Simulation summary

We ran r2SCAN+rVV10 on rescaled r2SCAN geometries on carbon in an interstitial position (C_i) in trigonal Ta2N (ditantalum nitride) [P-31m] (another low site, C next to 6 Ta, host N displaced off the lattice sites, 2.14 Å from the nearest ideal Ta site) (remark: not checked against measurements; the lowest interstitial has a host atom off its site, which may take a high barrier to reach) and found that its site energy relative to the r2SCAN minimum, C surrounded by 6 Ta with displaced host N, ZPE-uncorrected is 0.07 eV. When an ordered monolayer of the alcohol C12H26O (R-OH → RO* + ½ H2, R = dodecyl) on bare (100)-oriented TiN surface is calculated with BEEF-vdW on rev-vdW-DF2 geometries (remark: not checked against measurements; a small difference, which magnifies errors), the grafting energy per additional molecule between grafting densities of 3.20 and 3.74 nm⁻² (negative = favourable) is -2.1 eV and the grafting energy per additional molecule between grafting densities of 3.74 and 4.48 nm⁻² (negative = favourable) is -2.2 eV. We ran DD-PBE0 on HSE06 geometries on the sulfur-tin pair (SO–SnHf) in monoclinic hafnia (charge +1, spin 1/2, on the O site with 3 Hf at a mean 2.08 Å, about C1 symmetry, nucleus: S with 1 Sn at 2.33 Å, 2 O at 2.37 to 2.61 Å and 3 Hf at 2.48 to 2.88 Å, part of the defect and with the most spin) (remark: this charge is never the stable one) and found that its e²Qq/h of ³³S is -27.4 MHz and its Voronoi spin population of the atom is 0.479 electrons. When CH3CH* → CH3C* + H* on the Al-terminated NiAl(100) surface is calculated with r2SCAN+rVV10//rev-vdW-DF2 (remark: not checked against measurements), the ΔE of reaction with adsorbates at infinite separation is 0.06 eV. When an ordered substitutional alloy with C occupying 1/8 of the In sites in InP (indium(III) phosphide) [F-43m] (neutral In7CP8 cell of symmetry R3m) is calculated with RPBE (remark: may be of another magnetic state), the average lattice parameter a referred to the host unit cell is 5.910 Å, the average cell angle ⟨α⟩ in the parent-cell basis is 88.31 °, the mean cell angle β of the host's cell is 88.31 ° and the mean host-cell angle γ is 88.31 °. When ruthenium in an interstitial position (Ru_i) in distorted-rutile niobium dioxide [I41/a] is calculated with HSE06 (remark: this charge state isn't settled), the r_min(Ru–O), charge state q = +6 is 1.96 Å, the r_min(Ru–O), charge state q = +4 is 2.03 Å and the r_min(Ru–O), charge state q = 0 is 1.99 Å. When substitutional niobium on the arsenic site (NbAs) in monoclinic As2Se3 (arsenic selenide) [C2/m] (on the 4i site with 6 Se neighbours at a mean 2.68 Å) is calculated with HSE06 (remark: a charge may not be stable; this method missed its lab check on levels), the ZPL (h⁺ capture at q = +1) is 0.61 eV, the relaxation energy for hole capture in charge state +1 is 0.28 eV, the average vibrational quantum for hole capture by a center of charge +1 is 17 meV, the lower-bound estimate of the Huang–Rhys parameter S for hole trapping in charge state +1 is 16.9, the classical hole capture barrier (q = +1) is 0.10 eV and the Eem (radiative h⁺ capture, initial charge +1) is 0.33 eV. When W replacing Ti at the bcc Ta(110)/C54 TiSi2(001) coincidence interface (one solute atom per 1.18 nm², matched at 6:15 surface cells, rotated by 10.7°, Ta strained by 1.6% and 0.2%, with a the shortest axis and c the longest) is calculated with r2SCAN (remark: this method missed its lab check; an idealized interface, with no sites tried inside the Ta; the conductor would break within itself first), the Rice-Wang ΔW_sep per solute, solute retained on the cleaved TiSi2 surface (< 0 embrittling) is 0.13 eV and the segregation-induced change in W_sep per unit area (solute staying on the TiSi2 fracture surface) is 0.02 J/m2. When a Cl atom (bonded to Nb; Cl-Nb 2.34 Å) of intact adsorbed NbCl5 on Ir(111), with a quarter layer of O in fcc hollows (2×2) (coverage 0.98 per nm²) is calculated with PBEsol ΔSCF on r2SCAN+rVV10 geometries (remark: not checked against measurements; partly dissociated, with a bond stretched by over 18%; at best metastable, as a reacted form is lower; a bond of the surface opens), the ΔEB(Cl 2p3/2) + Φ(adsorbate-free surface), relative to the average over 5 Cl bonded to Nb in gaseous NbCl5 is -2.69 eV. When substitutional antimony on the nitrogen site (SbN) in wurtzite aluminum nitride [P63mc] (net spin 2 μB at charge +2 and 1 μB at charge +1) is calculated with DD-r2SCAN (remark: the spin is unsure), the (+1/+2) CTL above the VBM is 1.86 eV and the (+1/+2) CTL below the CBM is 4.79 eV. When the germanium-germanium pair (GeLa–GeLa) in A-type lanthana (charge -2, on the O site with 4 La at 2.37 to 2.45 Å) is calculated with r2SCAN, the Bader charge of one La atom 3.3 Å from the defect center is 2.10 e, the Bader charge of one O atom 3.3 Å from the defect center is -1.37 e, the Bader charge of one O atom 3.5 Å from the defect center is -1.41 e, the avg. Bader charge (2 La sites, 3.6 Å from defect center) is 2.07 e, the avg. Bader charge (2 O sites, 3.9 Å from defect center) is -1.38 e and the Bader charge of one O atom 4.4 Å from the defect center is -1.41 e. We ran B2GP-PLYP-D3(BJ)//ωB97X-D3(BJ) on gaseous Cr(C2H4)(CO)5 (name: pentacarbonyl(ethylene)chromium) (remark: not checked against measurements; the double hybrid and the other functionals disagree) and found that its IE_v is 8.74 eV and its IE_ad is 8.68 eV. We ran r2SCAN with half a core hole on the O atom (of those within 4 Å) whose 1s level changes most at an O vacancy (charge 0) in low-density amorphous structure of InGaZnO4 at 5.53 grams per cubic centimetre (remark: such values missed their lab check; a learned potential made the glass; some sites may ionize in a larger cell; some sites include a lasting rearrangement of the glass) and found that its O K-edge absorption centroid shift relative to the same atom without the defect, averaged over the 4 sites coordinated by 1 In and 2 Ga is -0.05 eV and its site-matched ΔEc of the O K edge relative to the pristine host, averaged over 7 sites bonded to 1 In, 1 Ga and 1 Zn is -0.11 eV. We ran rev-vdW-DF2 on the reaction CH3CH2I* → CH2CH2I* + H* on Ru(0001) precovered with 11.8 F per nm² (1.02 nm² cell) (remark: the barrier may be far too high, as the path may not begin at the reactant's lowest pose) and found that its breaking C-H bond distance at the TS is 1.81 Å, its imaginary frequency of the transition state (magnitude, rigid slab) is 524 cm^-1, its q_ads(TS), net Bader charge is 0.41 e and its ZPE difference between transition state and initial state is -0.14 eV. We ran harmonic transition-state theory on optB88-vdW//rev-vdW-DF2 on the reaction PtF6* + Zn* → PtF5* + ZnF* on Pt(111) (remark: the same calculation in rev-vdW-DF2 missed its lab check on barriers; a lower minimum than the products' lies just after the saddle; no saddle was found on the path) and found that its log10 of the reverse rate constant in s⁻¹ at 300 °C, per site at unit coverages is -0.9. We ran r2SCAN ΔSCF on a Pt atom (bonded to 1 N at 2.04 Å and 7 Pt at 2.66 to 2.96 Å; bonded to the added N; in the electrode's outer plane) at interstitial N (1.2 Å outside the electrode's outer plane) in a stack of monoclinic-phase HfO2(010) between two Pt(111) electrodes (remark: atoms' shifts narrowly missed their lab check; one small model of the interface) and found that its Pt 4f core-electron binding energy (CEBE) minus its mean inside the electrode without the defect is 0.60 eV. We ran HSE06 on substitutional osmium on the gallium site (OsGa) in wurtzite gallium(III) nitride (charge +3, spin 1, about C3v symmetry, nucleus: Ga with 4 N at 1.94 to 1.96 Å, 4.55 Å from the atom with the most spin, mean of 3 alike) (remark: the isotropic part lacks core polarization) and found that its A_iso(⁶⁹Ga) is -1.46 MHz and its ⁶⁹Ga anisotropic hyperfine parameter b (A∥ = a + 2b) is -0.16 MHz. We ran PBEsol on rescaled r2SCAN geometries on brittle cleavage parallel to the (01-12) crystallographic plane of hexagonal Y (yttrium) [P63/mmc] (cut between atomic planes 1.42 Å apart) (remark: not checked against measurements) and found that its relaxed cleavage energy (sum over both faces, 1×1 cell) is 2.26 J/m2, its unrelaxed work of separation (both surfaces combined) is 2.35 J/m2 and its critical stress σc for rigid cleavage, estimated at the r²SCAN peak-stress opening is 9.36 GPa. When SiHCl2 on Ru/Si-terminated CsCl-type RuSi(110) precovered with 7.2 Cl atoms per square nanometre (0.97 nm² cell) is calculated with rev-vdW-DF2 (remark: the layer rearranges into a higher form than its reference, and a lower one may exist; an adsorbed state may be short-lived), the adsorbate net charge from Bader charge analysis is 0.06 e, the work function shift upon adsorption is 0.11 eV and the highest harmonic wavenumber of the adsorbate is 1526 cm^-1. When an O atom (bonded to 2 In and 2 Zn; 3.26 Å from the defect) at an O vacancy (charge 0; the missing O was bonded to 1 In and 3 Zn; nearest metals Zn at 1.5 Å, Zn at 2.0 Å, Zn at 2.4 Å, In at 2.5 Å and Zn at 3.1 Å) in amorphous indium zinc oxide with an atomic In:Zn ratio of 1:5 is calculated with LAK on r2SCAN geometries (remark: such values missed their lab check; a learned potential made the glass), the ¹⁷O quadrupolar coupling constant C_Q is -2.15 MHz. We ran ωB97M-V/SMD//B3LYP-D4 with no outer waters on the aqueous conversion of [Ce(C2H4O7P2)(H2O)4]⁻ (roughly pentagonal bipyramidal, doublet, ligand bound by 3 phosphoryl O, protonated at alcohol O) to [Ce(C2H5O7P2)(OH)(H2O)5]⁻ (square antiprismatic, doublet, ligand bound by 2 phosphoryl O, protonated at alcohol O and phosphoryl O) (balanced by liquid water; ligand, in any protonation state: 1-hydroxyethane-1,1-diphosphonate) (remark: not checked against measurements) and found that its standard-state Gibbs free energy change (25 °C) is 25.0 kJ/mol. When the band of the bend of OH bonded to Hf and Si (one mode per cell) at the reacting site after the step O-Hf(OMe)3* + H2O → O-Hf(OH)(OMe)2* + MeOH (earlier: Hf(OMe)4 monomer binds at O-H and loses OMe as MeOH) on SiO2(101) (α-cristobalite, 4.9 single silanols/nm²) (1.6 nm² cell) is calculated with PBEsol (remark: not checked against measurements; the product may have lower forms; rough, from few k-points), the integrated IR absorption intensity per cell, summed over both in-plane polarisations is 320 km/mol. When a Ga atom (in C4H10Ga; bonded to 2 C, and to 2 O of the surface) of the adsorbed product of the step O-H* + GaEt3 → O-GaEt2* + C2H6 on rutile SnO2(110) bearing terminal and bridging OH at 4.7 and 4.7 nm⁻² respectively (coverage 0.78 per nm²) is calculated with PBEsol ΔSCF on r2SCAN+rVV10 geometries (remark: its lab check passed, but had no case like this; its calibration, in a metal, may not carry over; the product may have lower forms), the BE(Ga 2p3/2) relative to E_vac of the surface prior to adsorption (single-line experimental calibration) is 1121.86 eV. When Se on F's site in rhombohedral YOF [R-3m] is calculated with r2SCAN with HSE06 band edges (remark: this method missed its lab check on levels), the ZPL of the conduction-band-to-defect transition (initial charge state 0) is 4.17 eV, the relaxation energy E_rel (electron capture, initial charge 0) is 1.21 eV, the avg. phonon energy (e⁻ capture at q = 0) is 52 meV, the lower-bound Huang-Rhys factor for capture of an electron by the defect with charge 0 is 23.1, the classical ΔEb for nonradiative electron capture at charge 0 is 1.82 eV and the 300 K emission peak width (FWHM) for capture of a CBM electron by the 0 charge state is 0.68 eV.